First-principles data

| formula | symmetry | functional | excess enthalpy over a mechanical mixture of Cm Na₂PbGeSe₄ and Cm Na₂PbGeTe₄ [meV atom⁻¹] |
|---|---|---|---|
| orthorhombic PbNa₂GeTe₂Se₂ | Fmm2 | LDA | 4.620 |